Calculated properties

According to PBEsol, Cl at a Co site of the [001] Σ5 (310) symmetric tilt grain boundary in C1 (CaF2-type) CoSi2 (Γ = 1/0.89 atoms/nm²) (remark: not checked against measurements) has an energy of the solute at its most stable segregation site minus that on a substitutional site in bulk CoSi2 of -0.60 eV.